DFT results

Fe on Ga's site next to interstitial Be in wurtzite GaN (space group P63mc) (charge +1, Cs symmetry) was studied in r²SCAN, where its mean distance from Be to 2 N neighbours (for the defect's Be) equals 1.642 Å and its net spin moment equals 4 μB. a Si DB backed by three N atoms near the GaN(11̄00)/Si₃N₄ interface (5.0 angstroms inside the Si₃N₄ (amorphous) from interface 2) was studied in r²SCAN (remark: one site in one model; the same calculation in HSE06 missed its lab check), where its effective correlation energy U (charge 0) equals 0.10 eV.